{"formula": "bare Cu(111) surface", "case": "reaction HfCl4 → HfCl3* + Cl* at a full inhibitor layer of isopropanol (bound by iPrOH → C3H7O* + ½ H2; 3.4 per nm²), less one molecule per cell,, 1.48 nm² periodic slab model", "xc": "r2SCAN+rVV10", "Hf–Cl distance of the forming or breaking bond in the activated complex [Å]": 3.46, "Cl–Cu distance of the forming or breaking bond in the activated complex [Å]": 2.34}
{"formula": "Si0.5Ge0.5(100)-(2×1) slab with one H adsorbed on each atom of the surface dimers", "case": "reaction Ru(dmbd)(CO)3 → Ru(dmbd)(CO)2* + CO (Ru(dmbd)(CO)3 = tricarbonyl(2,3-dimethylbutadiene)ruthenium), cell footprint 1.22 nm², gas pressure set to 10 Pa", "xc": "transition-state theory on ωB97M-V//r2SCAN+rVV10", "remark": "r2SCAN+rVV10 missed its lab check on sticking probabilities; one random arrangement of the alloy; with estimated vibrations", "log10 of the net rate per site in s⁻¹ at 150 °C, for this reaction in the absence of competing ones": -12.7, "log10 of the net rate per site in s⁻¹ at 250 °C, for this reaction in the absence of competing ones": -10.3, "log10 of the net rate per site in s⁻¹ at 350 °C, for this reaction in the absence of competing ones": -8.7, "log10 of the net rate per site in s⁻¹ at 450 °C, for this reaction in the absence of competing ones": -7.5}
{"formula": "amorphous Al2O3 with 7.2 OH per nm², carrying the product of O-H* + RuCpEt(CO)2 → O-RuEt(CO)2* + CpH", "case": "reaction RuEt(CO)2* + H2 → RuH(CO)2* + C2H6, 1.11 nm² periodic slab model", "xc": "optB88-vdW//r2SCAN+rVV10", "remark": "not checked against measurements; a higher saddle may lie on the way; one patch of a glass that a learned potential made; the precursor's own reaction is doubtful; the slab has a lower form", "barrier height measured from the adsorbed state [eV]": 0.72, "ΔE‡ relative to the separated reactants [eV]": 0.63}
{"formula": "wurtzite CoO(0001) with 5.7 bridging OH per nm² (a model of cobalt's native oxide)", "case": "reaction Ru(tmm)(CO)3 → C7H5O3Ru* + H* (by C-H scission, and then H2O leaves to the gas; Ru(tmm)(CO)3 = tricarbonyl(trimethylenemethane)ruthenium) at a full inhibitor layer of ethanol (bound by EtOH + OH* → C2H5O* + H2O; 5.7 per nm²), less one molecule per cell,, 1.40 nm² cell, gas at 10 Pa", "xc": "transition-state theory on r2SCAN+rVV10", "remark": "not checked against measurements; from a constrained structure, not a true saddle; other bonds change too; the inhibitors move aside, over an unknown barrier; with estimated vibrations", "log10 of the net rate per site in s⁻¹ at 150 °C, for this reaction in the absence of competing ones": -21.0, "log10 of the net rate per site in s⁻¹ at 250 °C, for this reaction in the absence of competing ones": -17.0, "log10 of the net rate per site in s⁻¹ at 350 °C, for this reaction in the absence of competing ones": -14.3}
{"formula": "Ge(100)-(2×1) with H-Ge-Ge-H surface dimers (one H per dimer atom)", "case": "reaction Ge-H* + PH2(tBu) → Ge-PH(tBu)* + H2 (PH2(tBu) = (tert-butyl)phosphine), 1.28 nm² periodic slab model", "xc": "ωB97M-V//r2SCAN+rVV10", "remark": "not checked against measurements", "reaction energy to the adsorbed products, relative to the separated reactants [eV]": -0.50, "ΔE_r for non-interacting reactants going to non-interacting products [eV]": -0.45, "desorption energy of the gaseous by-product [eV]": 0.05}
{"formula": "non-crystalline WO3 bearing 4.1 surface OH per nm² to mimic the native oxide of W metal in comparison with non-crystalline SiO2 bearing 4.1 surface OH per nm²", "case": "initial uptake of dicarbonyl(methylcyclopentadienyl)(nitrosyl)molybdenum with no inhibitor, precursor supplied at 10 Pa", "xc": "transition-state theory on optB88-vdW//r2SCAN+rVV10 (no better than guessing on published processes)", "remark": "r2SCAN+rVV10 missed its lab check on sticking probabilities; first steps on ideal surfaces, not a film's selectivity; one patch of a glass that a learned potential made; the limits are for a further step that takes 1 s or no time; the slab has a lower form; this approach missed its lab check on selectivity; uptake on oxidised W may be too low", "lower-bound estimate of the decadic logarithm of the uptake-rate ratio of oxidised W to SiO2 at 150 °C": -3.5, "upper bound of the log10 uptake-rate ratio of oxidised W to SiO2 at 150 °C": 7.6}
{"formula": "bare C54-TiSi2(001)", "case": "tetrakis(dimethylamido)hafnium adsorbed on a full inhibitor layer of acetic acid (bound by AcOH → C2H3O2* + H*; 3.2 per nm²), less one molecule per cell,, 1.57 nm² cell", "xc": "transition-state theory on optB88-vdW//r2SCAN+rVV10", "remark": "not checked against measurements; the slab has a lower form; with estimated vibrations", "Arrhenius activation energy of molecular desorption at 250 °C [eV]": 2.21, "decadic logarithm of the molecular desorption rate constant in s⁻¹ at 150 °C": -2.2, "decadic logarithm of the molecular desorption rate constant in s⁻¹ at 250 °C": 2.8, "decadic logarithm of the molecular desorption rate constant in s⁻¹ at 350 °C": 6.3}
{"formula": "bare (100) face of TiN", "case": "reaction C7H5O2* → C7H5O* + O* at a full inhibitor layer of benzoic acid (bound by PhCOOH → C7H5O2* + ½ H2; 5.6 per nm²), 1.78 nm² periodic slab model", "xc": "transition-state theory on r2SCAN+rVV10", "remark": "this method missed its lab check on layers' densities and losses; with estimated vibrations", "forward Arrhenius activation energy at 250 °C [eV]": 2.68, "log10(A/s⁻¹) for the forward reaction at 250 °C": 13.2, "base-10 logarithm of the forward rate constant in s⁻¹ at 250 °C": -12.6, "log10(r_fwd / s⁻¹) per site at 250 °C, reverse reaction neglected": -12.6}